r²SCAN gives tetragonal TaW₄Mo₄ in I4/mmm a mean atomic volume of 16.0 Å³/atom.
GGA-PBEsol predicts that Co_Rh in cubic Rh₂NiSn in Fm-3m (sublattice concentration 1/16) has a lattice parameter along the a axis of 6.095 Å, an average distance from the dopant site to its 8 nearest neighbors of 2.598 Å and an atomic volume change ΔΩ/Ω0 of -0.619 %.
mBEEF predicts that Zn substituting for Al (site 1 of 4) in Co3Cu4Al7 in P4/mmm (14.3% Zn) has a density of states N(E) averaged over approximately EF ± 0.4 eV of 0.271 states/eV per atom, an electron spin polarization in an energy window around EF of 13.61 %, a net spin magnetisation per cell of 1.765 μ_B and a maximum atom-resolved spin moment of 0.803 μ_B.
GGA-PBEsol gives Si_Ge in tetragonal SrCuPtGe₂ in I-4m2 (sublattice concentration 1/10) a substitutional energy of -0.26 eV.
r²SCAN gives neutral V_Ca (14-fold site) in orthorhombic Ca₅Ga₂Al in Fmmm (supercell of 32 atoms) an average outward displacement of the defect's nearest neighbors of -0.035 Å and a max. displacement of host atoms of 0.215 Å.
r²SCAN gives a slab model of the (110) surface of Sr₂MgAu (thickness t ≈ 8 Å (ordered-cell indices), Ag substitution at the outermost Au sites) (remark: doubtful) a density of states N(E) averaged over approximately EF ± 0.2 eV of 0.888 states/eV per atom.
HSE gives neutral V_Ca (4-fold site) in orthorhombic Ca₅TaN₄F₂ in Amm2 (vs. pure elements, 36 atoms/cell) (remark: doubtful: it includes the strain energy of another functional's geometry) a defect formation enthalpy ΔHf of 0.43 eV.
r²SCAN predicts that tetragonal LaCu₆Si₂ in P4/mmm has a density of states N(E) averaged over approximately EF ± 0.4 eV of 0.352 states/eV per atom.
r²SCAN gives MoRh3Al2 in P4/mmm a mean atomic volume of 13.6 Å³/atom.
HSE gives orthorhombic Sr₃Al₂Ge₂ in Immm a density of states N(E) averaged over approximately EF ± 0.2 eV of 0.227 states/eV per atom.
r²SCAN gives the (11-20) hexagonal HfZr₂ surface in P6/mmm (9.9 Å slab) an E_vac − EF of 4.27 eV.
HSE predicts that monoclinic K₂HgCl₄ in C2/m has a lattice parameter along the a axis of 14.49 Å, a b-axis lattice constant of 4.258 Å, a c of 7.975 Å, a mass density of 3.301 g cm⁻³, a mean NN distance of 2.768 Å and a lattice parameter β (conventional cell) of 120.7 degrees.
r²SCAN predicts that the (101) tetragonal Ti₅RhSb₂ surface in I4/mcm (4.6 Å slab) has a mean NN distance of 2.582 Å, a vertical distance between the film's topmost and bottommost nuclei of 3.445 Å and a smallest interatomic separation of 2.383 Å.
HSE predicts that a slab model of the (110) surface of Sc₂Au₃Ag (~12 Å thick) has an E_vac − EF of 4.22 eV.
r²SCAN predicts that a neutral Ag-on-Ba antisite in BaAgO2 in P4/mmm (32-atom cell, from the pure elements) has a defect formation enthalpy ΔHf of 7.18 eV.
LDA gives neutral V_Sn (next to 2 Mg and 10 Sn) in hexagonal MgSn₅ in P-62m (36-site supercell, μ_Mg at the Mg-rich limit) (remark: doubtful: it includes the strain energy of another functional's geometry) a defect formation enthalpy ΔHf of 0.57 eV.
r²SCAN gives Hf_W in scheelite-type barium tungsten oxide in I4₁/a (sublattice concentration 1/4) a c of 12.59 Å, an average distance from the dopant site to its 4 nearest neighbors of 1.968 Å and an atomic volume change ΔΩ/Ω0 of 1.486 %.
GGA-PBEsol predicts that neutral antisite vanadium on the W sublattice in tetragonal VNbW₂O₁₀ in P4mm (vs. pure elements, 28 atoms/cell) has a defect formation enthalpy ΔHf of -1.54 eV.
r²SCAN gives Cd_Cu in cubic Ni₃CuO in Pm-3m (sublattice concentration 1/8) a density of states N(E) averaged over approximately EF ± 0.4 eV of 0.964 states/eV per atom.
PBEsol+DMFT gives O_N (next to 3 Hf and 3 V) in rhombohedral Hf₂TiVN₄ in R-3m (with 6.25% oxygen) a maximum long-time d-shell magnetic moment in the paramagnetic phase of 1.593 μ_B and a highest instantaneous on-site magnetic moment of the d electrons of 2.269 μ_B.
HSE predicts that neutral V_In in monoclinic Sc₃In₂AlN₆ in P2/m (vs. pure elements, 24 atoms/cell) (remark: doubtful: it includes the strain energy of another functional's geometry) has a defect formation enthalpy ΔHf of 5.28 eV.
r²SCAN predicts that Zn_Li in tetragonal LiSrBi in P4/nmm (sublattice concentration 1/8) has a substitutional energy of 1.53 eV.
r²SCAN gives orthorhombic In₂NAs in Pmc2₁ a lattice parameter along the a axis of 3.908 Å, a b-axis lattice constant of 6.791 Å, a c of 6.397 Å, a mass density of 6.233 g cm⁻³, a mean NN distance of 2.299 Å and a smallest interatomic separation of 2.183 Å.
GGA-PBEsol predicts that neutral Ir_Ge in tetragonal Ca₂Ir₂GeSi in P4mm (vs. pure elements, 24 atoms/cell) has a defect formation enthalpy ΔHf of 1.97 eV.